Simulation summary

ωB97M-V//ωB97X-D3(BJ) predicts that gaseous SeMe(iPr) (name: isopropyl(methyl)selenium) (remark: not checked against measurements; the ion is at best metastable) has an adiabatic electron affinity (the anion is in loosely held pieces) of -0.57 eV.

PBE0-D4//rev-vdW-DF2 gives solid Si3NH9 (SMILES [SiH3]N([SiH3])[SiH3]) (crystalline molecular solid, P-1 symmetry, primitive-cell Z = 2) (remark: the same calculation in rev-vdW-DF2 missed its lab check on differences between like compounds) a static sublimation energy (no vibrations) of 61.4 kJ/mol, a sublimation enthalpy at 298 K of 56.1 kJ/mol and a D4 dispersion part of the static sublimation energy of 64.3 kJ/mol.

detailed balance with unit sticking on RPBE//rev-vdW-DF2 gives HfCl4 adsorbed on Hf/N-terminated HfN(100) (remark: the same calculation in rev-vdW-DF2 missed its lab check on binding energies; the program warned about an electronic state) a log10 of the desorption rate constant in s⁻¹ (200 °C) of -8.4, a log10 of the desorption rate constant in s⁻¹ (300 °C) of -3.9 and a log10 of the desorption rate constant in s⁻¹ (400 °C) of -0.7.

CCSD(T)//ωB97X-D3(BJ) predicts that the gas-phase dissociative ionization e⁻ + RuCl(CO) → RuCl + CO⁺ + 2 e⁻ (remark: not checked against measurements; a ground state's spin is unsure) has a thermochemical threshold energy at 0 K of 15.92 eV.

ωB97M-V//ωB97X-D3(BJ) predicts that the gas-phase reaction WF6 + Si(OH)2(OSiH3)2 → W(OSi(OH)(OSiH3)2)F5 + HF (second reactant: a molecular model of a geminal silanol; surface modeled: silica) (remark: not checked against measurements) has a reaction enthalpy at 298 K of -12.8 kJ/mol, a Gibbs energy of reaction at 100 °C and 1 bar of 0.1 kJ/mol, a Gibbs energy of reaction at 200 °C and 1 bar of 4.1 kJ/mol, a Gibbs energy of reaction at 300 °C and 1 bar of 8.0 kJ/mol and a Gibbs energy of reaction at 400 °C and 1 bar of 12.0 kJ/mol.

LAK on r2SCAN geometries predicts that an O atom (bonded to 3 In and 1 Zn; 2.91 Å from the defect) at an O vacancy holding one H (charge +1; as H on metal; the missing O was bonded to 1 In and 2 Ga; nearest metals Ga at 2.1 Å, Ga at 2.4 Å, In at 2.7 Å, Zn at 3.2 Å and Zn at 3.2 Å) in a-InGaZnO (In:Ga:Zn = 2:1:2) (remark: such values missed their lab check; a learned potential made the glass) has a quadrupole coupling C_Q of ¹⁷O of 2.19 MHz.

HSE06 on r2SCAN+rVV10 geometries predicts that lanthanum-doped tetragonal HfO2 (space group P42/nmc) with La on 6.25% of its cation sites and compensating vacancies on 1.56% of its O sites (lattice-matched to the polar phase's (111) plane under 0% biaxial strain, own minimum-energy orientation, cation disorder from a single Hf30La2O63 SQS) (remark: not checked against measurements; the tetragonal cell is distorted, and is tetragonal only on average) has a calculated band gap (counting any defect levels) of 5.80 eV.

LAK on r2SCAN geometries gives an O atom (bonded to 1 In and 2 Ga; 2.65 Å from the defect) at an O vacancy holding one H (charge +1; as H on metal; the missing O was bonded to 2 In, 1 Ga and 1 Zn; nearest metals Ga at 2.0 Å, In at 2.0 Å, In at 2.5 Å, Zn at 2.8 Å and Zn at 3.5 Å) in amorphous InGaZnO4 of low density (4.75 g/cm³) (remark: such values missed their lab check; a learned potential made the glass) a quadrupole coupling C_Q of ¹⁷O of -4.77 MHz.

ωB97M-V//r2SCAN+rVV10 gives the reaction InMe3 → InMe2* + Me* (InMe3 = trimethylindium) on a-Al2O3 with a surface OH coverage of 7.2 per nm² (1.11 nm² of surface per supercell) (remark: not checked against measurements; one patch of a glass that a learned potential made; the slab has a lower form) a reaction energy (from the separated reactants to the adsorbed products, with the surface annealed) of -1.54 eV.

ωB97M-V//r2SCAN+rVV10 gives the reaction [C4H9S]* + HfCp2Me2 → Me* + [C4H9S]Hf(C5H5)2Me (HfCp2Me2 = bis(cyclopentadienyl)dimethylhafnium) at a full inhibitor layer of butanethiol (bound by BuSH + OH* → C4H9S* + H2O; 3.3 per nm²), less one molecule per cell, on a-HfO2 with a surface OH coverage of 6.7 per nm² (1.19 nm² of surface per supercell) (remark: not checked against measurements; one patch of a glass that a learned potential made) a reaction energy (from the separated reactants to the adsorbed products) of 0.07 eV and a reaction energy (from the separated reactants to the separated products) of 1.58 eV.

RPBE//rev-vdW-DF2 predicts that Ru(chd) adsorbed on Ru(10-15) (chd: 1,3-cyclohexadiene) (remark: the same calculation in rev-vdW-DF2 missed its lab check) has a formation energy (against Ru(s), CH4(g) and H2(g)) of 6.06 eV.

r2SCAN + T-matrix and Boltzmann transport predicts that Zn on Al's site in AlSb (F-43m) (charge -1, no free-carrier scattering, 1e20 defects/cm³) (remark: this method missed its lab check on dopants that give free carriers; the defect's scattering is probably a little low) has a lattice thermal conductivity at 300 K (free paths limited by boundaries to 20 nm) of 5.22 W/(m K), a lattice thermal conductivity at 300 K (free paths limited by boundaries to 100 nm) of 12.6 W/(m K) and a lattice thermal conductivity at 300 K (free paths limited by boundaries to 1000 nm) of 26.1 W/(m K).

LDA gives an antiparallel bilayer of ZrSe2 in AbC AcB stacking (sites lettered from the bottom, anions in capitals, doped by two symmetric gates, carriers at 300 K, atoms held fixed) (remark: not checked against measurements) a share of the carriers on layer 1 from the bottom with 3×10¹³ holes per cm² of 0.61, a share of the carriers on layer 2 from the bottom with 3×10¹³ holes per cm² of 0.39, a share of the carriers on layer 1 from the bottom with 1×10¹³ holes per cm² of 0.71, a share of the carriers on layer 2 from the bottom with 1×10¹³ holes per cm² of 0.29, a share of the carriers on layer 1 from the bottom with 0.3×10¹³ holes per cm² of 0.77 and a share of the carriers on layer 2 from the bottom with 0.3×10¹³ holes per cm² of 0.23.

r2SCAN+rVV10 gives the reaction H2(g) + CH3* → H* + CH4(g) (exchange with a surface group; the molecule's H atom bonds to the surface group's C atom, and the rest of the molecule stays on the surface) at a surface Ga atom on otherwise bare GaN(11-20) (neighbouring N capped by H, 1.14 nm² simulation cell) (remark: not checked against measurements) a reaction energy (from the separated reactants to the separated products) of 0.26 eV, a reaction energy (from the separated reactants to the adsorbed products, before desorption) of -0.09 eV and a desorption energy of the gaseous product of 0.35 eV.

PBE0-D3(BJ)//ωB97X-D3(BJ) predicts that the gas-phase dissociation TeH(OMe) → Te(OMe) + H (remark: not checked against measurements) has a bond dissociation energy at 0 K of 2.54 eV.

ωB97M-V//r2SCAN+rVV10 gives the ligand transfer F* + HBr → Br* + HF, which hands Br to the added Al atom (originally bonded to 5 F) on α-AlF3(01-12) with one added AlF3 unit (1.92 nm² cell) (remark: not checked against measurements) an adsorption energy before reaction (negative if bound) of -0.84 eV, a reaction energy (from the separated reactants to the separated products) of 0.32 eV, a reaction energy (from the separated reactants to the adsorbed products, before desorption) of 0.09 eV and a desorption energy of the gaseous product of 0.22 eV.

r2SCAN on r2SCAN+rVV10 geometries gives a Ru atom (in C8H10O2Ru; bonded to 6 C, and to Ti of the surface) of the adsorbed product of the step Ru(dmbd)(CO)3 → Ru(dmbd)(CO)2* + CO* (dmbd = 2,3-dimethylbutadiene) on bare TiN(100) (coverage 0.86 per nm²) (remark: the product may have lower forms) a Bader charge of Ru (ground state) of 0.41 e, a Bader charge of Ru (with the core hole, counting its charge) of 0.08 e and an adsorbate's gain of Bader electrons with the core hole (which overstates the charge transfer) of 0.69.

transition-state theory on r2SCAN+rVV10 predicts that the reaction [CH2O]* + HfCp2Me2 → Me* + [CH2O]Hf(C5H5)2Me* (HfCp2Me2 = bis(cyclopentadienyl)dimethylhafnium) at a full inhibitor layer of trimethoxy(propyl)silane (bound by Si(nPr)(OMe)3 → SiC5H13O2* + CH2O* + ½ H2; 2.0 per nm²) on W(110) (clean surface) (1.48 nm² supercell, gas pressure 10 Pa) (remark: not checked against measurements; an unconfirmed saddle; with estimated vibrations) has a log10 of the prefactor of the reaction from the adsorbed state in s⁻¹ (250 °C) of 10.0 and a log10 of the rate constant of the reaction from the adsorbed state in s⁻¹ (250 °C) of -1.4.

r2SCAN+rVV10 predicts that the reaction O-H* + Hf(NMe2)4 → O-Hf(NMe2)3* + HNMe2 (Hf(NMe2)4 = tetrakis(dimethylamido)hafnium) at a full inhibitor layer of trimethoxy(propyl)silane (bound by Si(nPr)(OMe)3 + H* → SiC5H13O2* + CH4O; 1.6 per nm²), less one molecule per cell, on a-Ta2O5 with a surface OH coverage of 4.7 per nm² (1.27 nm² of surface per supercell) (remark: an unconfirmed saddle; one patch of a glass that a learned potential made; the slab has a lower form) has a Bader charge of the reacting O atom at the transition state of -1.29 e, a Bader charge of the reacting H atom at the transition state of 0.60 e, a Bader charge of the reacting Hf atom at the transition state of 2.47 e and a Bader charge of the reacting N atom at the transition state of -1.26 e.

r²SCAN gives an O atom (bonded to 3 Ga; 3.78 Å from the defect) at interstitial H (charge -1; as H on metal; nearest metals Ga at 1.6 Å, Ga at 2.8 Å, Ga at 2.9 Å, Ga at 3.0 Å and Ga at 3.2 Å) in amorphous Ga2O3 (remark: not checked against measurements; a learned potential made the glass; usually not the lowest form at this charge; without the cell's charged background, about 0.2 eV higher per unit of positive charge; with the core hole its sign may differ) an initial-state O 1s binding-energy shift (relative to its element's mean in the defect-free film) of 0.44 eV and an initial-state O 1s binding-energy shift (relative to the same atom without the defect) of 0.01 eV.

HSE06-D3(BJ)//r2SCAN+rVV10 predicts that the reaction SiHCl3(g) + H* → SiHCl2* + HCl(g) (exchange with a surface group; the two bonds swap partners) at a surface Ge atom next to Ge on hydrogen-covered silicon (001) 2×1 surface (slab model with a 2.36 nm² lateral cell) (remark: not checked against measurements) has an activation barrier (from the adsorbed state) of 1.80 eV, a transition-state energy (relative to the separated reactants) of 1.34 eV, a reverse barrier (from the adsorbed products) of 1.30 eV and an overall barrier (largest rise from any state to a later one, desorption included) of 1.80 eV.

r²SCAN predicts that Ga-doped Si (Fd-3m, 3.9×10²⁰ cm⁻³, 0.781 at.% substitutional Ga) (neutral dopants arranged periodically, cell fixed to the undoped r2SCAN cell) (remark: not checked against measurements) has a calculated change in the band gap from the dopants' lattice strain alone of 0.002 eV.

PBE0-D3(BJ)//ωB97X-D3(BJ) gives the gas-phase dissociative electron attachment e⁻ + SiF(NMe2) → SiF⁻ + NMe2 (remark: not checked against measurements) a thermochemical threshold energy at 0 K of 3.08 eV.

PBE0-D3(BJ)//ωB97X-D3(BJ) gives the gas-phase dissociative electron attachment e⁻ + Si(nBu)F3 → Si(nBu)F2⁻ + F (remark: not checked against measurements) a thermochemical threshold energy at 0 K of 5.30 eV.